PBEsol+DMFT at 600 K predicts that Li2CoSiO4 (Pc) (double counting: following, kelvin: 600) has a DMFT average long-lived local moment per Co atom of 2.9 μB.
PBEsol+DMFT at 600 K gives La3CoO6 (Cmc2_1) (double counting: following, kelvin: 600) a DMFT average long-lived local moment per Co atom of 3.7 μB.